Computed values

TaSiC2 (space group No. 186); DFT (LDA); volume 11.9 Å³ per atom